Calculated properties

CuPt-ordered InP0.5As0.5 | r2SCAN | calculated E_g (direct): 0.513 eV
ordered Ga0.25Al0.75P0.75As0.25 in Cm, No. 8, +2% biaxial (001) strain at constant perpendicular cell length | PET-MAD-S 1.6+D3(BJ) (machine-learned potential) | E_strain: 9.294 meV/atom | mean in-plane stress (negative in compression): 3.421 GPa
HfNbSi4 in F222, No. 22 | PBE | formation energy per atom: -0.53 eV/atom
KSrI3 in Pm-3m, at 1.5 GPa | PBE | unit-cell parameter a: 6.248 Å | ρ_calc: 3.454 g/cm³ | mean nearest-neighbor separation: 3.383 Å | avg. NN distance at the Sr site (6 neighbors): 3.124 Å